Calculated properties

| crystal | system | theory | remark | ²⁹Si isotropic hyperfine coupling constant [MHz] | ²⁹Si anisotropic HFCC A_aniso (A∥ = A_iso + 2A_aniso) [MHz] |
|---|---|---|---|---|---|
| diamond cubic Si | v(Si)–S(Si) complex, charge +1, spin 1/2, about Cs symmetry, nucleus: Si with 4 Si at 2.35 to 2.36 Å, 5.92 Å from the atom with the most spin, mean of 2 alike | HSE06 | the isotropic part lacks core polarization | -11.1 | -2.00 |